First-principles data

PET-OMAD-S (machine-learned potential) predicts that hexagonal Cs2Se (space group P63/mmc, #194) (at 2 GPa) has a volume of 35.5 Å3/atom.

DFT-PBEsol predicts that MgSnSSe (space group R3m) has a bulk elastic modulus of 63 GPa.